First-principles data

r²SCAN predicts that a (100) slab of CaIrP (thickness t ≈ 8 Å (ordered-cell indices), La substitution at the outermost Ca sites) has an electron work function of 2.98 eV.
PET-OMat-S (machine-learned potential) gives hexagonal MgPd3Au3 [P63/m] a K_0 of 129 GPa.
HSE gives a (11-20) film of TiAuAl (about 9 Å thick, with In for the outermost Al) a D(E) averaged from about 0.2 eV below to about 0.2 eV above E_F of 0.673 states/eV per atom.
r²SCAN predicts that Mo substituting for Ag in AgBC4N4 [P-43m] (1 in 4) has a total spin moment m_s of the cell of 1 μ_B and a maximum spin magnetic moment on a single atom of 0.243 μ_B.
GGA-PBEsol predicts that Zn substituting for Au in Pd2AuIn [P4/mmm] (1 in 8) has a D(E) averaged from about 0.4 eV below to about 0.4 eV above E_F of 0.220 states/eV per atom.
LDA predicts that neutral interstitial F in trigonal Cs2TcF6 [P-3m1] (27-atom simulation cell, with respect to the elemental phases) (remark: doubtful: it includes the strain energy of another functional's geometry) has an energy of formation of -2.51 eV.
PBEsol+SOC predicts that a Ta-on-Np substitution in fluorite-type NpH2 (site fraction 1/16) (remark: not the ground state) has a D(E) averaged from about 0.4 eV below to about 0.4 eV above E_F of 1.336 states/eV per atom, a total spin moment m_s of the cell of 50.09 μ_B, a maximum spin magnetic moment on a single atom of 3.173 μ_B and a maximum on-site orbital magnetic moment (absolute value) of 2.852 μ_B.
LDA gives a neutral Au-on-Cr antisite in cubic AuInCr4S8 [F-43m] (28-atom simulation cell, with respect to the elemental phases) (remark: doubtful: it includes the strain energy of another functional's geometry) an energy of formation of 1.86 eV.
HSE predicts that a neutral N interstitial in TiNb3C3 [R3m] (28-atom cell, from the pure elements) (remark: doubtful: it includes the strain energy of another functional's geometry) has an energy of formation of -2.96 eV.
HSE gives the trigonal Hf2Ta2CN3(11-20) surface [P-3m1] (7.7 Å thick layer) an electron work function of 4.23 eV.
MS-PBEl gives a neutral Mo-site vacancy in tetragonal HfTiMoPd [P4mm] (32-atom simulation cell, with respect to the elemental phases) (remark: doubtful: it includes the strain energy of another functional's geometry) an energy of formation of 2.26 eV.
optB88-vdW predicts that monoclinic CoNi7Si2Ge2 [Pm] has a D(E) averaged from about 0.4 eV below to about 0.4 eV above E_F of 0.450 states/eV per atom.
rev-vdW-DF2 gives a two-dimensional (2D) nanosheet of monoclinic ZrNbSe4 [P2/m] (thickness of 2 layers) an electron work function of 5.28 eV.
HSE gives a Sb-on-Nb substitution in cubic BaNbO3 (site fraction 1/8) (remark: doubtful: the k-mesh, or the interpolation on it, may be too coarse) a D(E) averaged from about 0.4 eV below to about 0.4 eV above E_F of 0.250 states/eV per atom.
HSE predicts that the tetragonal Mg3BN3(110) surface [P4/mmm] (10.9 Å thick layer) has a surface energy of 0.75 J m-2.
GGA-PBEsol predicts that a Pb-on-Pt substitution (11-fold site) in trigonal Pt2Si [P31m] (site fraction 1/18) has an a of 6.497 Å, a c lattice constant of 3.662 Å, an avg. dopant–NN distance (11 neighbors) of 2.959 Å and a volumetric strain based on volume per atom of 3.209 %.
PET-OMat-S (machine-learned potential) predicts that tetragonal Ir4Zn5 [I4/mmm] has a single-crystal elastic constant C44 of 91.75 GPa, a Hill-averaged Poisson ratio of 0.322, a v_L (polycrystal) of 4.395 km s⁻¹, a transverse wave speed c_T in a polycrystalline solid of 2.252 km s⁻¹ and a Debye temperature from elastic constants of 310.4 K.
EAM (force field) gives tetragonal FeCoPt4Ni2 [I4/mmm] a single-crystal elastic constant C44 of 89.85 GPa, a Hill-averaged Poisson ratio of 0.379, a v_L (polycrystal) of 4.220 km s⁻¹, a transverse wave speed c_T in a polycrystalline solid of 1.861 km s⁻¹ and a Debye temperature from elastic constants of 267.9 K.
HSE gives a Cd-on-Zn substitution (site 3 of 3) in orthorhombic Sr2Pd4Zn5 [Fmmm] (site fraction 1/15) a ΔE_sub of 0.34 eV.
PET-OMAD-S (machine-learned potential) gives In substituting for Ga (next to 1 N) in Ga7AlN5As3 [P3m1] (1 in 14) a ΔE_sub of 1.71 eV.
GGA-PBEsol gives the tetragonal BaYCo4P4(101) surface [P4/mmm] (10.6 Å thick layer) a surface energy of 1.40 J m-2.
r2SCAN-L gives triclinic Ag4In2B2PSe7 [P1] (middle pair) (remark: doubtful: it includes the strain energy of another functional's geometry) an energy change ΔE on forming the pair from isolated defects of -0.162 eV.
HISS gives the (101) surface of RhSn2 [I4/mcm] (6.4 Å film) a D(E) averaged from about 0.2 eV below to about 0.2 eV above E_F of 0.295 states/eV per atom.
HSE predicts that a Ru-on-Ir substitution in monoclinic Ti2IrSi2 [C2/m] (site fraction 1/6) (remark: doubtful: it includes the strain energy of another functional's geometry) has a ΔE_sub of 0.41 eV.